Computed values

NaAgC2 (P4/mmm), (110) surface, 15.8 Å film / HSE06 / calculated VBM–CBM gap: 2.49 eV
rhombohedral IrSr4O6 (R-3c), Rh_{Ir} defect, sublattice concentration 1/4 / r2SCAN / cell length a: 9.753 Å / unit-cell parameter c: 11.84 Å / mean distance between the dopant and its 6 nearest neighbours: 2.101 Å / ΔV_atom/V_atom: 0.021 %
TaNbCo2 (P21/m), (010) surface, 7.8 Å film / MACE-MPA-0 (machine-learned potential) / E_surf: 2.16 J/m2
rhombohedral HgK2Cs2Sb2(11-20) (R-3m), 12.2 Å thick film / PBEsol / E_surf: 0.21 J/m2
Cu7Al (R-3m) / HSE06 / calculated VBM–CBM gap: 0.00 eV
Ba8RhAu4 (R-3m), neutral Rh-on-Au antisite (site 1 of 2), 26-atom cell, from the pure elements / HSE06 (remark: doubtful: it includes the strain energy of another functional's geometry) / formation energy: 1.43 eV
orthorhombic TiVSi4(110) (F222), 6.0 Å thick film / r2SCAN / work function: 4.33 eV
monoclinic Ni9Hf2Y (C2/m), neutral V_{Ni} defect (site 2 of 3), 36-atom supercell, elemental reference states / PBEsol / formation energy: 1.16 eV
tetragonal WSi (P4/nmm) / PET-OMat-S (machine-learned potential) / formation energy from the elements: -0.27 eV per atom
monoclinic VHf2Te6 (C2/m) / r2SCAN+D3(BJ) / magnetic moment: 0.20 Bohr magnetons per atom
monoclinic ordered Ga0.7Al0.3(110) (C2/m), 15.3 Å thick film / r2SCAN+D4 / work function: 4.35 eV
cubic ZnCuRhHf(110) (F-43m), 4.4 Å thick film / r2SCAN / electronic density of states near the Fermi level (within about 0.2 eV): 0.761 states/eV per atom
tetragonal Au4Nb (I4/mmm) / OFR2 (remark: doubtful: it includes the strain energy of another functional's geometry) / formation energy from the elements: -0.10 eV per atom
tetragonal lithia(001) (P4_2/mnm), 4.6 Å thick film / SCAN (remark: doubtful: it includes the strain energy of another functional's geometry) / E_surf: 1.39 J/m2
monoclinic Ag8Au3(100) (C2/m), 4.4 Å thick film / HISS (remark: doubtful: it includes the strain energy of another functional's geometry) / E_surf: 0.99 J/m2
LiCaCoH6, (110) film, about 9 Å thick, with Cl for the outermost H / HSE06 (remark: doubtful: this k-mesh is coarse for a metal) / work function: 4.30 eV